| Crystal | Symmetry | Functional | E(VB) − E(VB−1) [eV] |
|---|---|---|---|
| NaSbS2 | C2/m | DFT-r2SCAN | 0.19 |
| RbInSnF6 | P312 | DFT-r2SCAN | 2.78 |